DFT results

Calculations on CoCuAl [F-43m, no. 216] with PBEsol (remark: without LO-TO splitting) yield a highest zone-center phonon of 316 cm-1.
Calculations on AgAl3 [P4/mmm, no. 123] with EAM (force field) (remark: without LO-TO splitting) yield a highest zone-center phonon of 280 cm-1.